{"formula": "SrRuHgH6", "sg": "R3m", "xc": "GGA-PBEsol", "remark": "without LO-TO splitting", "highest-frequency Γ mode without LO–TO splitting [cm⁻¹]": 1852}
{"formula": "ScZr2", "sg": "I4/mmm", "xc": "MACE-MPA-0 (machine-learned potential)", "G_H [GPa]": 29.52, "Hill Young's modulus E_H [GPa]": 76.25, "elastic constant C11 [GPa]": 120.9, "elastic constant C12 [GPa]": 13.96, "elastic constant C13 [GPa]": 49.83, "elastic constant C33 [GPa]": 80.11}
{"formula": "TaNbCSn", "sg": "P-3m1", "case": "at the lattice parameters of VNbCSn", "xc": "PBEsol+SOC", "average DOS within approximately ±0.2 eV of the Fermi level [states/eV per atom]": 0.396}
{"formula": "HfZrW4", "sg": "F-43m", "xc": "GGA-PBEsol", "electron-phonon resistivity at 300 K [μΩ-cm]": 11.4}